We ran DFT (PBEsol) on HgPb3S2Te2 in P3m1, No. 156 (fixed Cd3HgS2Te2 cell) and found that its lowest q = 0 optical phonon frequency ν_opt (minus sign if imaginary) is -27.08 cm^-1. When MgB2SeS3 in Cm, No. 8 is calculated with r2SCAN meta-GGA, the lowest q = 0 optical phonon frequency ν_opt (minus sign if imaginary) is 81.45 cm^-1. We ran r2SCAN meta-GGA on FeRuBaO6 in P312, No. 149 (remark: doubtful) and found that its lowest q = 0 optical phonon frequency ν_opt (minus sign if imaginary) is 91.12 cm^-1. When MnV2Ta in Immm, No. 71 is calculated with MACE-MPA-0 (machine-learned potential), the lowest q = 0 optical phonon frequency ν_opt (minus sign if imaginary) is 127.2 cm^-1.